Calculated properties

2H-MoTe₂ (space group P6₃/mmc), Zn-on-Mo substitution (ZnMo) by r2SCAN+rVV10 -> nearest-neighbour Zn–Te distance, charge state +2 2.72 Å, Zn dopant offset from the lattice site at q = +2 0.18 Å, nearest-neighbour Zn–Te distance, charge state -2 2.66 Å, Zn dopant offset from the lattice site at q = -2 0.97 Å